Computed values

compound  space group  system  functional  remark  result
gas-phase reaction GaF3(NMe3) → GaF3 + NMe3  -  -  a collision-limit estimate on CCSD(T)//PBE0-D3(BJ)  not checked against measurements  log10 of an upper bound on the high-pressure rate constant in s⁻¹ (200 °C) -2.5; log10 of an upper bound on the high-pressure rate constant in s⁻¹ (300 °C) 1.1; log10 of an upper bound on the high-pressure rate constant in s⁻¹ (400 °C) 3.6
alpha-quartz SiO2  P3221, trigonal  F at an interstitial site paired with H at an interstitial site, spin magnetic moments of 1 and 0 μB in charge states -1 and -2, respectively  HSE06  one charge is never the lowest (negative U); the pair isn't bound at some charges; such barriers missed their lab check, and real ones can be far lower  classical capture barrier from the configuration-coordinate curves (electron capture at charge -1) 0.00 eV; Marcus capture barrier (electron capture at charge -1) 0.01 eV; Marcus capture barrier (hole capture at charge -2) 1.05 eV
SiH3I on Si-terminated Mo3Si(110)  -  -  RPBE//rev-vdW-DF2  the same calculation in rev-vdW-DF2 missed its lab check on binding energies; some starts fell apart, so it may be short-lived  harmonic free energy of adsorption at 10 Pa (200 °C) 0.34 eV; harmonic free energy of adsorption at 10 Pa (300 °C) 0.60 eV; harmonic free energy of adsorption at 10 Pa (400 °C) 0.86 eV
gaseous Ta(NMe2)5  -  name: pentakis(dimethylamido)tantalum (PDMAT)  ωB97M-V//ωB97X-D3(BJ)  -  N 2p share of the orbital emptied by vertical ionization 77 %; H 1s share of the orbital emptied by vertical ionization 16 %; root-mean-square radius of the orbital emptied by vertical ionization 2.3 Å
osbornite (TiN)  -  V_Ti-mediated Cu_Ti diffusion, path: the lowest for long-range travel  PBEsol  a rival form or path lies close; not checked against measurements  lowest principal value of the saddle's elastic dipole less the ground state's orientation average (positive if it expands the crystal) 3.7 eV; middle principal value of the saddle's elastic dipole less the ground state's orientation average (positive if it expands the crystal) 11.3 eV; highest principal value of the saddle's elastic dipole less the ground state's orientation average (positive if it expands the crystal) 21.9 eV
bare GaAs(110)  -  band of the Ga-Cl stretch of Cl bonded to Ga (one mode per cell) at the reacting site after the step HfCl4 → HfCl3* + Cl*, in-plane cell area of 1.4 nm²  rev-vdW-DF2  the product may have lower forms  harmonic wavenumber 341 cm-1
wz-AlN:In (16.7 at.% of cations) with In in unbroken [0001] columns  -  relaxed lattice, Al40In8N48 simulation cell  LDA  -  longitudinal sound speed along c at open circuit 9.47 km/s
monoclinic (P21/c) Hf0.5Zr0.5O2 with N on 1.56% of the anion sites and F on 1.56% of the anion sites  -  fully relaxed, single Hf16Zr16O62NF SQS  r2SCAN  not checked against measurements  mean optical permittivity 4.71
initially bare Cu(111), then modified (added F: 1.5 per nm²)  -  recoil ejection of Cu from the surface, kick along the outward normal to the Cu atom, which has 9 Cu-Cu and 1 Cu-F bonds to the surface and lies 1.40 Å below the highest atom, 0.66 nm² cell at 0 K  r2SCAN+rVV10 on r2SCAN geometries  the same calculation in r2SCAN missed its lab check on differences between elements' cohesive energies  frozen-atom removal energy (to take neutral Cu far away with every atom frozen) 4.86 eV
In-Ga-Zn oxide (amorphous, 1:3:2 metal atomic ratio)  -  O atom (bonded to 3 Ga; 3.23 Å from the defect) at interstitial H (charge -1; as a hydroxyl; nearest metals Zn at 2.4 Å, Zn at 2.5 Å, Zn at 2.8 Å, In at 2.9 Å and Ga at 2.9 Å)  LAK on r2SCAN geometries  such values missed their lab check; a learned potential made the glass; metals trap two of the electrons, and in HSE06 such forms are almost never as stable as charge +1  quadrupole coupling C_Q of ¹⁷O 5.38 MHz
monoclinic P21/c HfO2 with 6.25% cation-site Mg doping and 3.12% of O sites vacant for charge compensation  -  εxx = εyy = +2% referred to the polar phase's (111) plane, this phase's own lowest-energy orientation, one SQS realization, Hf30Mg2O62  r2SCAN  not checked against measurements  mean static permittivity (at fixed strain) 18.6; static permittivity normal to the film (at fixed strain, with its long axis at about 55° to the film's normal, its twofold axis at about 55° to the film's normal and the normal within its obtuse angle) 18.3; mean optical permittivity 4.53; lowest principal static permittivity (at fixed strain) 15.6; middle principal static permittivity (at fixed strain) 18.8; highest principal static permittivity (at fixed strain) 21.5
InGaZnO4 (amorphous, low density, 5.53 g/cm³)  -  O atom (bonded to 1 Ga and 2 Zn; 2.67 Å from the defect) at interstitial H (charge -1; as a hydroxyl; nearest metals Ga at 2.2 Å, Zn at 2.4 Å, In at 2.7 Å, Ga at 2.8 Å and Zn at 2.9 Å)  HSE06 on r2SCAN geometries  such values missed their lab check; a learned potential made the glass; metals trap two of the electrons, and in HSE06 such forms are almost never as stable as charge +1; includes a lasting rearrangement of the glass  quadrupole coupling C_Q of ¹⁷O 4.50 MHz
*CH3CH2CH2 → *CH3CH2CH + *H on C54-TiSi2(111) (Si-terminated)  -  -  harmonic transition-state theory on rev-vdW-DF2  this method missed its lab check on barriers  log10 of the forward rate constant in s⁻¹ (200 °C) 4.8; log10 of the forward rate constant in s⁻¹ (300 °C) 6.2; log10 of the forward rate constant in s⁻¹ (400 °C) 7.3; log10 of the backward rate constant in s⁻¹ (300 °C, per site at unit coverages) 8.8
beta-Ga2O3  C2/m, monoclinic  Au at an interstitial site, chemical potentials referenced to the elemental phases  HSE06  a lower state may be missing; not checked against measurements  formation energy with Fermi level in mid gap 4.35 eV; most stable charge with Fermi level in mid gap 1 e; formation energy with Fermi level at valence band top (charge +3) -0.24 eV; formation energy with Fermi level at valence band top (charge +1) 2.24 eV
reaction RhH(PF3)4(g) + e⁻ → RhH(PF3)3⁺(g) + PF3⁻(g) + e⁻  -  -  PBE0-D3(BJ)//ωB97X-D3(BJ)  not checked against measurements  thermochemical threshold energy at 0 K 9.91 eV
CoHCl* + H* -> CoCl* + H2* on Co (0001)  -  -  rev-vdW-DF2  this method puts whole depositions too far uphill  reaction energy (each species adsorbed separately) 0.76 eV
RhSi (1 0 0)  Pnma, orthorhombic  outer planes as cut: Si/Rh2/Si/Si at depths of 0.0/1.0/2.1/2.8 Å, axes: 5.6 × 3.1 × 6.4 Å  optB88-vdW//rev-vdW-DF2  not checked against measurements  work function 5.02 eV
β-Si3N4(0001) surface with OH and NH densities of 6.0 and 6.0 nm⁻², respectively  -  reaction N-H* + Hf(NMe2)4 → N-Hf(NMe2)3* + HNMe2 (Hf(NMe2)4 = tetrakis(dimethylamido)hafnium), 1.50 nm² supercell, gas pressure 10 Pa  transition-state theory on HSE06-D3(BJ)//r2SCAN+rVV10  r2SCAN+rVV10 missed its lab check on sticking probabilities; an upper limit; from a constrained structure, not a true saddle; other bonds change too; the final products' energy is unknown; the product isn't quite the equation's; the slab has a lower form; with estimated vibrations  log10 of the net rate per site in s⁻¹, ignoring competing reactions (150 °C) 0.2; log10 of the net rate per site in s⁻¹, ignoring competing reactions (250 °C) -0.4; log10 of the net rate per site in s⁻¹, ignoring competing reactions (350 °C) -0.8; log10 of the net rate per site in s⁻¹, ignoring competing reactions (450 °C) -1.0
bare W(110)  -  reaction Hf(NMe2)4 → C8H23HfN4* + H* (by C-H scission; Hf(NMe2)4 = tetrakis(dimethylamido)hafnium) at a full inhibitor layer of benzotriazole (bound by benzotriazole → C6H5N3*; 2.0 per nm²), 1.48 nm² cell, gas at 10 Pa  transition-state theory on optB88-vdW//r2SCAN+rVV10  not checked against measurements; assumes that the H is carried off; with estimated vibrations  log10 of the net rate per site in s⁻¹, ignoring competing reactions (150 °C) -1.5; log10 of the net rate per site in s⁻¹, ignoring competing reactions (250 °C) -2.5; log10 of the net rate per site in s⁻¹, ignoring competing reactions (350 °C) -3.2
C2H6 adsorbed on bare monoclinic ZrO2(-111)  -  coverage 0.75 per nm², intact  r2SCAN+rVV10  -  shortest bond from adsorbate H to surface Zr 2.66 Å; largest change in C-H bond length on adsorption 0.007 Å; largest change in C-C bond length on adsorption -0.003 Å
bare rutile TiO2(110)  -  reaction SiMe3(NMe2) → SiMe3* + NMe2* (dissociative adsorption), A = 1.15 nm² per surface cell  HSE06-D3(BJ)//r2SCAN+rVV10  not checked against measurements; sensitive to the slab's thickness  adsorption energy before reaction (negative if bound) -1.32 eV; reaction energy (from the separated reactants to the product) -2.26 eV
bond breaking in a free PI molecule to give neutral P and I atoms  -  -  PBE0-D3(BJ)//ωB97X-D3(BJ)  not checked against measurements  bond dissociation energy at 0 K 2.33 eV
heavily boron-doped 3C-SiC (F-43m, doping concentration 1.5×10²¹ cm⁻³, 3.12% Si-site substitution)  -  periodic neutral impurities, r2SCAN lattice of the undoped host, spin-orbit coupling neglected  r2SCAN  the same calculation in HSE06 missed its lab check  calculated change in the band gap (undoped host with as many holes in jellium) 0.039 eV; optical effective mass (undoped host with as many holes in jellium) 0.714 m_e; unscreened plasma energy (undoped host with as many holes in jellium) 1.71 eV
reaction AlH3(N(CH3)3)* → AlH2(N(CH3)3)* + H* on Ru(0001) precovered with 13.8 Al per nm²  -  in-plane cell area 1.02 nm²  harmonic transition-state theory on RPBE//rev-vdW-DF2  an adsorbed state may be short-lived; the surface itself rearranges; no saddle, as the path falls straight to the products; may be too fast, as any rise to the separated fragments isn't counted; further bonds break past the saddle  log10 of the forward rate constant in s⁻¹ (200 °C) 12.1; log10 of the forward rate constant in s⁻¹ (300 °C) 12.3; log10 of the forward rate constant in s⁻¹ (400 °C) 12.4